DFT results

SnCdHg2Se4 (I-42m) was studied in r2SCAN meta-GGA (remark: doubtful: the gap is so narrow that the bands may be inverted), where its hole effective mass (harmonic mean over directions) equals 0.680 mₑ.

Within HSE06 hybrid DFT, triclinic CuNbO₃ (P1̄, no. 2) (remark: doubtful) is found to have a hole effective mass (harmonic mean over directions) of 1.506 mₑ.

tetragonal PdTl₂Br₂Cl₄ (I4/mmm, no. 139) was studied in GGA-PBEsol, where its hole effective mass (harmonic mean over directions) equals 0.964 mₑ.

HgPo (P3121) was studied in TASK, where its hole effective mass (harmonic mean over directions) equals 0.777 mₑ.